The (010) surface of FeCr2Se4 (C2/m) (5.4 Å film) was studied in r2SCAN, where its surface energy σ equals 1.0 J/m2.
AgCu (11-20) (No. 166) (8.3 Å thick film) was studied in EAM (force field), where its surface energy σ equals 1.1 J/m2.
Within PET-OMat-S (machine-learned potential), VAgAl2 (1 1 0) (No. 123) (7.8 Å thick film) is found to have a surface energy σ of 1.4 J/m2.
Within r2SCAN, HfB (0 0 1) (No. 63) (11.2 Å thick film) is found to have a surface energy σ of 2.8 J/m2.
Within r2SCAN, the (100) surface of V5Pd7 (C2/m) (12.2 Å film) (remark: doubtful: the cells may be in different spin or electronic states, so their differences needn't come from the stated change) is found to have a surface energy σ of 2.2 J/m2.
Within PET-OMat-S+D3(BJ) (machine-learned potential), wurtzite CdSe (10-10) (No. 186) (14.9 Å thick film) is found to have a surface energy σ of 0.4 J/m2.
Sc3Co2Pd (1 1 0) (No. 123) (8.9 Å thick film) was studied in BEEF-vdW (remark: doubtful: it includes the strain energy of another functional's geometry), where its surface energy σ equals 1.6 J/m2.
NaCl-type ThN (0 0 1) (15.4 Å thick film) was studied in r2SCAN, where its surface energy σ equals 1.3 J/m2.
Ca2CrN3 (1 0 0) (No. 2) (9.4 Å thick film) was studied in PBEsol, where its surface energy σ equals 1.1 J/m2.
Within HISS, ThZrTiO6 (0 1 0) (No. 8) (7.8 Å thick film) (remark: doubtful: it includes the strain energy of another functional's geometry) is found to have a surface energy σ of 1.1 J/m2.
Within HISS, BaAgSi (1 0 0) (No. 71) (6.7 Å thick film) (remark: doubtful: it includes the strain energy of another functional's geometry) is found to have a surface energy σ of 0.7 J/m2.
Within PBEsol, the (11-20) surface of RbGaPH (P3m1) (7.9 Å film) is found to have a surface energy σ of 0.4 J/m2.
Within r2SCAN, Ag2PdSn (11-20) (No. 187) (6.0 Å thick film) is found to have a surface energy σ of 0.7 J/m2.
Cs2Rb2HgBi2 (11-20) (No. 166) (6.4 Å thick film) was studied in PBEsol, where its surface energy σ equals 0.2 J/m2.
Within PET-OMAD-S (machine-learned potential), Hf2Te3 (1 0 0) (No. 11) (13.9 Å thick film) is found to have a surface energy σ of 0.7 J/m2.
Within r2SCAN, Mn3ReO6 (0 1 0) (No. 14) (5.2 Å thick film) (remark: not the ground state) is found to have a surface energy σ of 0.8 J/m2.
Within r2SCAN, TaAl (1 0 1) (No. 141) (10.7 Å thick film) is found to have a surface energy σ of 2.2 J/m2.
Within r2SCAN, Ti2TaMn (1 1 0) (No. 123) (8.4 Å thick film) is found to have a surface energy σ of 2.4 J/m2.
LaPtSbO6 (11-20) (No. 149) (10.5 Å thick film) was studied in PBEsol, where its surface energy σ equals 1.5 J/m2.
InGaAsSb (1 1 0) (No. 17) (17.3 Å thick film) was studied in PBEsol, where its surface energy σ equals 0.5 J/m2.
IrSiTe (0 1 0) (No. 14) (6.3 Å thick film) was studied in PBEsol, where its surface energy σ equals 1.5 J/m2.
YScSb (1 0 0) (No. 129) (4.3 Å thick film) was studied in MACE-MPA-0 (machine-learned potential), where its surface energy σ equals 1.0 J/m2.
Within r2SCAN, AgCu4Zn5 (1 1 0) (No. 123) (8.1 Å thick film) is found to have a surface energy σ of 1.3 J/m2.
HfMn2P2 (1 0 0) (No. 139) (5.7 Å thick film) was studied in PBEsol, where its surface energy σ equals 2.7 J/m2.